First-principles data

crystal; space group; method; ΔEf [eV per atom]
Y2IrAg; Fm-3m; r2SCAN meta-GGA; -0.63